| Compound | Space group | System | Functional | Remark | Result |
|---|---|---|---|---|---|
| ZrSi2 | Cmcm | V migration by the interstitial mechanism, axes c < a < b | RPBE on r2SCAN geometries | not checked against measurements | migration barrier (within the (010) plane) 2.92 eV; upper bound on the migration barrier (in all three dimensions) 5.38 eV; solution energy at the highest saddle (against bulk V) 3.78 eV |
| zinc-blende ZnS | F-43m | Au migration by the interstitial mechanism, path: the lowest for long-range travel, charge +1 | PBEsol | not checked against measurements | migration barrier 0.61 eV; migration volume (positive if pressure raises the barrier) -4.9 Å³; slope of the migration barrier with tensile biaxial strain in the (001) plane (minimum over orientations) 8 meV/%; slope of the migration barrier with tensile biaxial strain in the (001) plane (maximum over orientations) 24 meV/%; slope of the migration barrier with tensile strain under uniaxial stress along [110] (minimum over orientations) -34 meV/%; slope of the migration barrier with tensile strain under uniaxial stress along [110] (maximum over orientations) 43 meV/% |
| Nb2N | P-31m | V migration by the vacancy mechanism, on Nb's site, paired with a vacancy of Nb | r2SCAN | not checked against measurements; activation energies built on it missed their lab check | migration barrier (within the (001) plane) 2.97 eV; upper bound on the migration barrier (in all three dimensions) 3.39 eV; top of the highest hop in which the guest moves (above the lowest guest-vacancy pair) 2.70 eV |
| NbN (niobium(III) nitride) | No. 187 | Mn diffusing by the vacancy mechanism, substituting for Nb, as a complex with a vacant Nb site | optB86b-vdW on r2SCAN geometries | not checked against measurements; activation energies built on it missed their lab check | migration barrier (within the (001) plane) 2.62 eV; upper bound on the migration barrier (in all three dimensions) 3.27 eV; top of the highest hop in which the guest moves (above the lowest guest-vacancy pair) 1.60 eV |
| diffusion of the interstitial B along the (112)[1-10] symmetric tilt grain boundary in θ-CuAl2 | - | - | r2SCAN | not checked against measurements | migration barrier (along [1-10]) 1.05 eV; migration barrier (along [11-1]) 0.86 eV; migration barrier in the easiest direction minus the bulk's 0.57 eV; migration barrier in the easiest direction minus the bulk's, plus the segregation energy 0.58 eV |
| diffusion of the pair of substitutional Cl and a vacancy on N sites along the Σ3 (111)[1-10] symmetric tilt grain boundary in rock-salt TiN | - | - | r2SCAN | not checked against measurements | migration barrier (along [1-10]) 3.28 eV; migration barrier (along [11-2]) 3.28 eV; migration barrier in the easiest direction minus the bulk's -0.44 eV; migration barrier in the easiest direction minus the bulk's, plus the segregation energy -1.07 eV |
| Ti2CN | I41/amd | Mn migration by the interstitial mechanism, an ordered alloy | optB86b-vdW on r2SCAN geometries | not checked against measurements | migration barrier (along [100]) 0.25 eV; migration barrier (in all three dimensions) 0.94 eV; solution energy at the highest saddle (against bulk Mn) 6.49 eV |
| TaB$_{2}$ (tantalum diboride) | No. 191 | W diffusing by the vacancy mechanism, substituting for Ta, as a complex with a vacant Ta site | r2SCAN | not checked against measurements; the ideal crystal is unstable in this method; activation energies built on it missed their lab check | migration barrier (within the (001) plane) 5.69 eV; upper bound on the migration barrier (in all three dimensions) 8.17 eV; top of the highest hop in which the guest moves (above the lowest guest-vacancy pair) 5.13 eV |